DFT results

With PBEsol, we obtain for the (010) surface of Hf2Ti3Ge4 (P21/c) (13.7 Å film) a DOS near E_F (about ±0.2 eV) of 0.749 states/eV per atom.
Calculations on AlNb2TiC3 (R3m, #160) with r2SCAN yield a DOS near E_F (about ±0.4 eV) of 0.425 states/eV per atom.